Simulation summary

tetragonal In4PbBi3 (I4/mcm, #140); r²SCAN+rVV10; color coordinate L* 92; a* coordinate in CIELAB color space -1; colour coordinate b* 1; C* 1
orthorhombic Ta2Ru5As (Pbam, #55); r2SCAN; color coordinate L* 79; a* coordinate in CIELAB color space 1; colour coordinate b* -3; C* 3
Sc4Bi2N (I4/mmm); r2SCAN; color coordinate L* 62; a* coordinate in CIELAB color space 2; colour coordinate b* -6; C* 6
tetragonal Cu3Al (P4/mmm, #123); r2SCAN; color coordinate L* 87; a* coordinate in CIELAB color space 6; colour coordinate b* 25; C* 25
orthorhombic HfCu6Ga6 (Immm, #71); r2SCAN; color coordinate L* 80; a* coordinate in CIELAB color space 2; colour coordinate b* -1; C* 2
Li2Sc2IrPdSn2 (P-4m2); r2SCAN; color coordinate L* 73; a* coordinate in CIELAB color space -2; colour coordinate b* 0.00; C* 2
orthorhombic La2Pt9Zn (Cmmm, #65); r2SCAN; color coordinate L* 82; a* coordinate in CIELAB color space -1; colour coordinate b* 4; C* 4
Ca2Rh5GaP2 (P4/mbm); r2SCAN; color coordinate L* 77; a* coordinate in CIELAB color space -3; colour coordinate b* 4; C* 4